Simulation summary

1. trigonal Pu$_{3}$Br$_{7}$Cl (P3m1): HSE06 computed band gap 0.14 eV
2. orthorhombic Ba$_{4}$As$_{2}$O (Cmce): HSE06 computed band gap 1.38 eV
3. rhombohedral FeCu$_{4}$ (R$\bar{3}$m): r²SCAN computed band gap 0.00 eV
4. rhombohedral LiTlSr$_{2}$Br$_{6}$ (R3): r²SCAN+rVV10 computed band gap 4.27 eV